Simulation summary

chlorinated monoclinic HfO2(-111), with 2.3 terminal Cl and 6.9 bridging Cl per nm², reaction Ru(dmbd)(CO)3 → Ru(dmbd)(CO)2* + CO (Ru(dmbd)(CO)3 = tricarbonyl(2,3-dimethylbutadiene)ruthenium), 1.31 nm² cell | HSE06-D3(BJ)//r2SCAN+rVV10 (remark: not checked against measurements; includes the strain of a crowded layer) | ΔE, separated reactants → adsorbed products: 0.60 eV | energy of the separated products relative to the separated reactants: 0.81 eV | E_des of the gaseous product: 0.22 eV
clean tungsten (110) surface, reaction Ta(NMe2)5 → Ta(NMe2)4* + NMe2* (Ta(NMe2)5 = pentakis(dimethylamido)tantalum) at a full inhibitor layer of aniline (bound by aniline → C6H6N* + ½ H2; 2.7 per nm²), 1.48 nm² cell | r2SCAN+rVV10 | Ta–N distance of the forming or breaking bond in the activated complex: 3.31 Å | N–W distance of the forming or breaking bond in the activated complex: 2.48 Å
clean ruthenium (0001) surface, reaction HfCl4 → HfCl3* + Cl* at a full inhibitor layer of acetone (bound by acetone → C3H5O* + ½ H2; 4.4 per nm²), 1.57 nm² cell, gas at 10 Pa | transition-state theory on r2SCAN+rVV10 (remark: not checked against measurements; from a constrained structure, not a true saddle; the inhibitors move aside, over an unknown barrier; the top may be a constrained point on the way into the layer; with estimated vibrations) | Arrhenius activation energy for reaction from the adsorbed state (250 °C): 0.16 eV | log₁₀ of the Arrhenius prefactor for the surface reaction starting from the adsorbed state, in s⁻¹, at 250 °C: 13.2 | log10 k_fwd (k_fwd in s⁻¹, adsorbed reactant) at 250 °C: 11.7 | base-10 logarithm of the reverse rate coefficient in s⁻¹ at 250 °C: 4.2 | lg(rf / s⁻¹) per site, reverse reaction excluded, T = 250 °C: 3.9
amorphous TiO2 (4.1 OH/nm²) after the reaction Mo(C6H6)2 → Mo(C6H6)* + C6H6, reaction Mo(C6H6)* + H2 → MoH(C6H6·H)*, 1.46 nm² cell | r2SCAN+rVV10 (remark: not checked against measurements; a lower path may exist; one patch of a glass that a learned potential made; the precursor's own reaction is doubtful; the reference surface relaxed to a lower form) | ETS relative to the separated reactants: 0.22 eV
hydroxylated monoclinic ZrO2(-111), with 4.5 bridging OH per nm², carrying the product of Ru(dmbd)(CO)3 → Ru(dmbd)(CO)2* + CO, reaction Ru(dmbd)(CO)2* + H2 → RuH(CO)2(dmbd·H)*, 1.33 nm² cell, gas at 10 Pa | transition-state theory on optB88-vdW//r2SCAN+rVV10 (remark: not checked against measurements; an unconfirmed saddle; the product can fall back, so it assumes a further step that takes 1 s; with estimated vibrations) | log10 of the net turnover frequency in s⁻¹ at 150 °C, neglecting competing reactions: -16.1 | log10 of the net turnover frequency in s⁻¹ at 250 °C, neglecting competing reactions: -15.0 | log10 of the net turnover frequency in s⁻¹ at 350 °C, neglecting competing reactions: -14.2 | log10 of the net turnover frequency in s⁻¹ at 450 °C, neglecting competing reactions: -13.7
amorphous SiO2 film surface with an areal OH density of 4.1/nm², reaction [C8H17O3P]H* + HfCl4 → [C8H17O3P]HfCl3* + HCl at a full inhibitor layer of octylphosphonic acid (bound by OctPO3H2 + OH* → PC8H18O3* + H2O; 4.1 per nm²), less one molecule per cell,, 1.45 nm² cell, gas at 10 Pa | transition-state theory on rev-vdW-DF2//r2SCAN+rVV10 (remark: not checked against measurements; a higher saddle may lie on the way; from a constrained structure, not a true saddle; one patch of a glass that a learned potential made; the products lie above the transition state; the reference layer relaxed to a lower form; the slab has a lower form; with estimated vibrations) | Arrhenius activation energy for reaction from the adsorbed state (250 °C): 0.37 eV | log10 k_fwd (k_fwd in s⁻¹, adsorbed reactant) at 250 °C: 8.8 | log10 of the reactive sticking coefficient at 250 °C: -3.4
NH2/H-terminated Si(100)-(2×1) (one of each per dimer, all NH2 on the same side of the dimer row), reaction N-H* + MoO2Cl2 → N-MoO2Cl* + HCl at a full inhibitor layer of butanethiol (bound by BuSH + NH2* → C4H9S* + NH3; 3.4 per nm²), less one molecule per cell,, 1.18 nm² cell, gas at 10 Pa | transition-state theory on rev-vdW-DF2//r2SCAN+rVV10 (remark: not checked against measurements; an unconfirmed saddle; with estimated vibrations) | Arrhenius activation energy for reaction from the adsorbed state (400 °C): 1.25 eV | log10 k_fwd (k_fwd in s⁻¹, adsorbed reactant) at 400 °C: 3.9 | log10 of the reactive sticking coefficient at 400 °C: -6.2
bare cubic TaN(100), distorted, reaction RuCpEt(CO)2 → Ru(C5H5)(CO)2* + Et* (RuCpEt(CO)2 = dicarbonyl(cyclopentadienyl)(ethyl)ruthenium), 1.54 nm² cell | optB88-vdW//r2SCAN+rVV10 (remark: not checked against measurements; a structure isn't fully relaxed; its electronic state is in doubt; the ideal slab's distortion is peculiar to this cell) | energy change from isolated reactants to adsorbed products, surface annealed: -3.77 eV
F-terminated TiN(111) (a full F monolayer on the sites of the next N layer), MoOCl4 adsorbed, 0.93 nm² cell | RPBE//r2SCAN+rVV10 (remark: not checked against measurements; includes a rearrangement of the surface) | adsorption energy for molecular (undissociated) adsorption, negative if favorable: 0.50 eV
amorphous Al2O3 film surface with an areal OH density of 7.2/nm², reaction O-[C10H23Si]* + MoO2Cl2 → O-MoOCl2(O[C10H23Si])* at a full inhibitor layer of (dimethylamino)dimethyl(octyl)silane (bound by SiMe2(nOct)(NMe2) + H* → SiC10H23* + C2H7N; 2.7 per nm²), less one molecule per cell,, 1.11 nm² cell, gas at 10 Pa | transition-state theory on ωB97M-V//r2SCAN+rVV10 (remark: not checked against measurements; one patch of a glass that a learned potential made; the product can fall back, so it assumes a further step that takes 1 s; the slab has a lower form; with estimated vibrations) | log10 of the net turnover frequency in s⁻¹ at 250 °C, neglecting competing reactions: -7.8 | log10 of the net turnover frequency in s⁻¹ at 400 °C, neglecting competing reactions: -9.3 | log10 of the net turnover frequency in s⁻¹ at 550 °C, neglecting competing reactions: -10.4
bare tetragonal W2N(001), of the β-Mo2N type, reaction Ru(EtCp)2 → C14H17Ru* + H* (by C-H scission, on the surface's metal atoms; Ru(EtCp)2 = bis(ethylcyclopentadienyl)ruthenium) at a full inhibitor layer of (dimethylamino)trimethylsilane (bound by SiMe3(NMe2) → SiC5H14N* + ½ H2; 2.0 per nm²), less one molecule per cell,, 1.46 nm² cell | rev-vdW-DF2//r2SCAN+rVV10 (remark: not checked against measurements; an unconfirmed saddle; its electronic state is in doubt; the slab has a lower form) | ETS relative to the separated reactants: -0.23 eV | energy barrier with respect to the adsorbed state: 0.54 eV | inhibitor-induced shift in transition-state energy (inhibited minus uninhibited surface, each at its best site): 3.18 eV
amorphous Si3N4 slab terminated by F (4.3 per nm²) and NH (4.3 per nm²), reaction F* + Hf(OtBu)4 → OtBu* + HfF(OtBu)3 (Hf(OtBu)4 = tetrakis(tert-butoxo)hafnium), 1.16 nm² cell | r2SCAN+rVV10 (remark: this method missed its lab check on barriers; crowded by its periodic images; its edge-sharing tetrahedra may be unusually reactive; one patch of a glass that a learned potential made; the slab has a lower form) | energy barrier with respect to the adsorbed state: 1.22 eV | ETS relative to the separated reactants: -0.03 eV
Mo(110)-(2×1)-O (0.5 ML, threefold hollow sites), reaction Ru(tmm)(CO)3 → RuC6H6O2* + CO* (Ru(tmm)(CO)3 = tricarbonyl(trimethylenemethane)ruthenium), 1.12 nm² cell | RPBE//r2SCAN+rVV10 (remark: r2SCAN+rVV10 missed its lab check on barriers; a lower, reacted state exists) | energy barrier with respect to the adsorbed state: 0.22 eV
bare Cu(111), reaction Ru(EtCp)(dmpd) → C14H19Ru* + H* (by C-H scission; Ru(EtCp)(dmpd) = (2,4-dimethylpentadienyl)(ethylcyclopentadienyl)ruthenium) at a full inhibitor layer of acetylacetone (enol) (bound by Hacac → C5H7O2* + ½ H2; 2.7 per nm²), 1.48 nm² cell | rev-vdW-DF2//r2SCAN+rVV10 (remark: not checked against measurements; the inhibitors move aside, over an unknown barrier) | ΔE, separated reactants → adsorbed products: 1.10 eV